Simulation summary

DFT (LDA) gives Ge substituting for Si (next to 2 Fe and 7 Zr) in Zr3Fe2Si3 in Cmcm (1 in 18) an electronic density of states near the Fermi level (within about 0.4 eV) of 0.843 states/eV per atom.
DD-RSH-CAM predicts that Ca on the Na site in RbNa2AuO2 in Pnnm, #58 (1 in 16) has a calculated widest band gap in the vicinity of the Fermi level of 3.569 eV and a largest atomic spin magnetic moment of 0.029 Bohr magnetons.